Computed values

compound, system, theory, remark, result
clean surface of InGaZnO4 in the amorphous phase, "Cl atom (bonded to Si, and to Zn of the surface) of intact adsorbed SiH2Cl2, adsorption density 0.86 nm⁻²", r2SCAN on r2SCAN+rVV10 geometries, "one small patch, and a learned potential made the glass; at best metastable, as a reacted form is lower", "ground-state Bader charge of Cl -0.72 e; Q_Bader of Cl (final state, incl. core-hole charge) -0.01 e; number of electrons gained by the adsorbate on core-hole formation from Bader analysis, which overestimates the charge transfer 0.17"
AsH3 adsorbed on α-quartz SiO2(0001) with 9.7 geminal silanols per nm², "coverage 0.70 per nm², intact", r2SCAN+rVV10, this method missed its lab check, adsorption energy (negative if bound) -0.24 eV